HSE06 predicts that the (010) surface of Ba2ScInS5 in Cmc21 (ending in S over InS, from the bulk band edges) has an electron affinity of 3.73 eV.

r²SCAN gives the La2AgP2O (20-1) surface in C2/m (La termination above P, from the bulk band edges) an electron affinity of 3.61 eV.